Al2Ni8P (I4/mmm, tetragonal), slab: large | RPBE (remark: +2.07 eV on another face) | RPBE adsorption energy of C relative to that of O: 0.75 eV